Mg/Ti co-substituted wurtzite AlN with cation-site fractions of 8.33% Mg and 8.33% Ti, (0001) film, +3% epitaxial strain, one Al40Mg4Ti4N48 SQS supercell
functional: r²SCAN+rVV10
average Z*_Born(N) for directions perpendicular to c: -2.59 e
mean Z*zz of N (z ∥ c): -2.85 e

gallium-doped wurtzite Al0.75Sc0.25N (8.33% of cation sites), (0001) film, -2% epitaxial strain, one Al32Sc12Ga4N48 SQS supercell
functional: r²SCAN+rVV10
average Z*_Born(N) for directions perpendicular to c: -2.71 e
mean Z*zz of N (z ∥ c): -2.83 e

wurtzite AlN with B on 16.7% of the cation sites and Gd on 16.7% of the cation sites, stress-free, one quasi-random Al32B8Gd8N48 cell
functional: r²SCAN+rVV10
average Z*_Born(N) for directions perpendicular to c: -2.68 e
mean Z*zz of N (z ∥ c): -2.87 e

Si/C co-substituted wurtzite Al0.67Sc0.33N (4.17% of cation sites Si, 4.17% of anion sites C), fully relaxed, single Al30Sc16Si2C2N46 SQS
functional: r²SCAN+rVV10
average Z*_Born(N) for directions perpendicular to c: -2.80 e
mean Z*zz of N (z ∥ c): -2.94 e
average Z*_Born(C) for directions perpendicular to c: -2.57 e
mean Z*zz of C (z ∥ c): -3.32 e